DFT results

Compound	Symmetry	System	Theory	Remark	Result
aqueous reaction S(O)2(OH)(OOH) + H16O2Si10 (SMILES O[Si]1(O)[SiH]2[SiH2][SiH]3[SiH2][SiH]([SiH2]2)[SiH2][SiH]1[SiH2]3) → H2SO4 + H16O3Si10 (SMILES O[Si]1(O)O[SiH]2[SiH2][SiH]3[SiH2][SiH]([SiH2]2)[SiH2][SiH]1[SiH2]3)	-	purely implicit solvation in pure water, undissociated molecules at 1 M	ωB97M-V/SMD//B3LYP-D4	checked against only a few measurements	Gibbs energy of reaction at 25 °C -537.4 kJ/mol; electronic energy of reaction -542.5 kJ/mol
IGZO	P2/m, No. 10	vacancy-Al pair (V(Zn)–Al(Zn)), ordered-cation model, N↑ − N↓ equivalent to 1 μB at q = +2 and 0 μB at q = +1	DFT-r2SCAN	one charge is never the lowest (negative U); from an extrapolated curve; such barriers missed their lab check, and real ones can be far lower	classical capture barrier from the configuration-coordinate curves (electron capture at charge +2) 0.03 eV; Marcus capture barrier (electron capture at charge +2) 0.07 eV; classical capture barrier from the configuration-coordinate curves (hole capture at charge +1) 0.24 eV; Marcus capture barrier (hole capture at charge +1) 0.26 eV